First-principles data

Crystal; Symmetry; System; Method; Remark; Result
hexagonal HgSTeZn; P6₃mc, No. 186; selenium at the tellurium position, 1 of 8 replaced; AM05; doubtful: it includes the strain energy of another functional's geometry; energy of substitution -0.35 eV
RbGeO6I; P312; -; SevenNet-0 (machine-learned potential); -; atomic volume 16.3 Å³ per atom
monoclinic Co₆FeNi₂; C2/m, No. 12; -; MACE-MPA-0 (machine-learned potential); -; ΔHf 0.01 eV/atom
tetragonal Al₅CuIrNi₃; P4mm, No. 99; -; DFT (PBEsol); -; ΔHf -0.64 eV/atom
tetragonal Ag₂AuIn; P4/mmm, No. 123; neutral interstitial neon, 32-atom supercell; r2SCAN+D3(BJ); -; density of states within about 0.4 eV of the Fermi energy 0.289 states/eV per atom
rhombohedral MgN₂Zr; R-3m, No. 166; -; r2SCAN meta-GGA; -; "elastic stiffness coefficient c44 100.6 GPa; Poisson's ratio (Hill) 0.215; polycrystalline P-wave velocity 8.436 km s⁻¹; isotropic aggregate VS 5.080 km s⁻¹; elastic-constant Debye temperature TD 742.2 K"
MgCu2SiS3Se; Cm; -; evGW@r2SCAN; -; "calculated largest spacing between adjacent energy levels near the Fermi level 2.562 eV; calculated electronic gap between occupied and empty levels 2.562 eV"
tetragonal Ga₂In₃N₅; I-4m2, No. 119; aluminum at the gallium position, 1 of 10 replaced; r2SCAN meta-GGA; -; "unit-cell edge length a 3.375 Å; unit-cell edge length c 24.13 Å; doped-site bond distance d_avg, averaged over the 4 nearest neighbours 1.927 Å; volume change per atom -0.344 %"
tetragonal Be₂N₂Sr; I4/mcm, No. 140; (100)-oriented surface, 8.4 Å thin film; HSE12; -; calculated band-gap energy 2.93 eV
triclinic Pb₃SSe₂; P-1, No. 2; arsenic at the selenium position (site 1 of 2), 1 of 8 replaced; HSE06 hybrid DFT; doubtful; energy of substitution 1.77 eV
tetragonal AgGaMg₂S₄; I-42m, No. 121; (100)-oriented surface, 14.2 Å thin film; HSE06 hybrid DFT; -; calculated band-gap energy 2.50 eV
Nb3Cr3C; Fd-3m; -; BEEF-vdW; doubtful: it includes the strain energy of another functional's geometry; ΔHf -0.21 eV/atom